First-principles data

r2SCAN predicts that LaNi₄Pd (#65) has an avg. Bader vol. (La) of 19.6 Å3, an avg. Bader vol. (Ni) of 12.8 Å3 and an avg. Bader vol. (Pd) of 18.5 Å3. r2SCAN+U gives SrGe₂VO₇ (#5) an avg. Bader vol. (Sr) of 15.9 Å3, an avg. Bader vol. (Ge) of 7.8 Å3, an avg. Bader vol. (V) of 7.2 Å3 and an avg. Bader vol. (O) of 14.2 Å3. r2SCAN+rVV10 gives Ba₄AlBi₄ (#137) an avg. Bader vol. (Ba) of 31.7 Å3, an avg. Bader vol. (Al) of 13.2 Å3 and an avg. Bader vol. (Bi) of 58.1 Å3. r2SCAN gives KSb₃O₄Br₂ (#38) an avg. Bader vol. (K) of 17.9 Å3, an avg. Bader vol. (Sb) of 19.0 Å3, an avg. Bader vol. (O) of 13.7 Å3 and an avg. Bader vol. (Br) of 33.3 Å3. r2SCAN gives V₆Ga₇ (#8) an avg. Bader vol. (V) of 12.0 Å3 and an avg. Bader vol. (Ga) of 16.7 Å3. r2SCAN gives Cs₂PdCl₂F₄ (#139) an avg. Bader vol. (Cs) of 35.1 Å3, an avg. Bader vol. (Pd) of 11.0 Å3, an avg. Bader vol. (Cl) of 29.8 Å3 and an avg. Bader vol. (F) of 15.8 Å3. r2SCAN+rVV10 gives Eu₂Cl₅ (#15) an avg. Bader vol. (Eu) of 17.8 Å3 and an avg. Bader vol. (Cl) of 27.8 Å3. r2SCAN predicts that Na2ZnGe (Cmcm) has an avg. Bader vol. (Na) of 10.9 Å3, an avg. Bader vol. (Zn) of 26.5 Å3 and an avg. Bader vol. (Ge) of 43.4 Å3. r2SCAN gives Pt₃Al₅Si (#15) an avg. Bader vol. (Pt) of 34.8 Å3, an avg. Bader vol. (Al) of 6.6 Å3 and an avg. Bader vol. (Si) of 14.2 Å3. r2SCAN+rVV10 predicts that C₁₀H₁₂CuN₈S₂ (#14) has an avg. Bader vol. (Cu) of 10.4 Å3, an avg. Bader vol. (C) of 8.8 Å3, an avg. Bader vol. (N) of 14.3 Å3, an avg. Bader vol. (H) of 6.1 Å3 and an avg. Bader vol. (S) of 31.2 Å3. r2SCAN predicts that YFeAl (#38) has an avg. Bader vol. (Y) of 16.4 Å3, an avg. Bader vol. (Fe) of 19.9 Å3 and an avg. Bader vol. (Al) of 19.8 Å3. r2SCAN gives Ca₅PdPt₄ (#123) an avg. Bader vol. (Ca) of 12.7 Å3, an avg. Bader vol. (Pd) of 28.7 Å3 and an avg. Bader vol. (Pt) of 29.4 Å3. r2SCAN+rVV10 gives C40H20F10O6 (P-1) an avg. Bader vol. (C) of 9.3 Å3, an avg. Bader vol. (H) of 6.5 Å3, an avg. Bader vol. (O) of 15.3 Å3 and an avg. Bader vol. (F) of 15.6 Å3. r2SCAN gives NdOBr (#129) an avg. Bader vol. (Nd) of 17.9 Å3, an avg. Bader vol. (O) of 12.8 Å3 and an avg. Bader vol. (Br) of 35.2 Å3. r2SCAN predicts that YBi12O20 (I23) has an avg. Bader vol. (Y) of 13.1 Å3, an avg. Bader vol. (Bi) of 19.5 Å3 and an avg. Bader vol. (O) of 14.2 Å3. r2SCAN predicts that Sr₆PdPt (#148) has an avg. Bader vol. (Sr) of 35.8 Å3, an avg. Bader vol. (Pd) of 65.3 Å3 and an avg. Bader vol. (Pt) of 64.9 Å3.